formula; symmetry; case; method; result
rhombohedral C3A (Ca3Al2O6); R-3m; (01-12) face, atoms: as cut; r²SCAN; "depth of the valence band maximum below the vacuum level in semilocal DFT 4.91 eV; EA (semi-local DFT) 1.11 eV"
tetragonal Ti8Si; I4/mmm; -; r²SCAN; "elastic shear modulus 50 GPa; elastic modulus 132 GPa"
orthorhombic Ti3SnO8; Cmmm; neutral titanium vacancy defect; r²SCAN; net moment change per monovacancy (ΔM_vac) 0.00 μ_B
LaOsGe3; I4mm; (100) surface; r²SCAN; E_surf 1.2 J/m2
monoclinic erbium pyrosilicate (Er2Si2O7); C2/m; -; HSE; enthalpy of formation -3.4 eV/atom
orthorhombic Sn3SbTe2; Pnma; -; r²SCAN+rVV10; magnetic moment per atom 0.0 μ_B/atom
monoclinic La2CuSnO6; P2_1/m; -; r²SCAN; enthalpy of formation -2.6 eV/atom
sulvanite-type copper tantalum telluride; -; temperature: 300, doping: 20; r²SCAN's bands with HSE06's correction to the gap (with spin-orbit coupling); calculated signed energy gap Eg including SOC (negative for overlapping bands) 1.62 eV